compound, symmetry, case, method, remark, result
tetragonal bismuth oxytelluride, "I4/mmm, tetragonal", +0.8% biaxial strain in the (100) plane, hybrid DFT (HSE06), doubtful, calculated energy gap 0.24 eV
tetragonal Al4 Co5 Ni1 Ta2, "I4/mmm, tetragonal", -, HSE12s, -, volume per atom 12.0 Å3/atom
C20H16Br2, P-1, "+1.6% biaxial strain in the (001) plane, other dimensions held", r2SCAN+rVV10, doubtful, effective mass of electrons 1.60 m_e
B-Ta2O5, C2/c, -1.5% uniaxial strain along [100], AK13, doubtful, hole effective mass (harmonic mean over directions) 5.590 m_e
rhombohedral manganese metagermanate, "R32, rhombohedral", -, DFT (r2SCAN), not the ground state, magnetization M 1.00 μB per atom
rhombohedral Cl3 Si1, "R-3, rhombohedral", at 1.5 GPa, TASK, -, calculated energy gap 6.31 eV
InGa3S4, R3m, -, rev-vdW-DF2, -, hole effective mass (harmonic mean over directions) 0.335 m_e
orthorhombic As1 Cs3 O2 S2, "Imm2, orthorhombic", -, DFT (r2SCAN), doubtful, hole effective mass (harmonic mean over directions) 1.805 m_e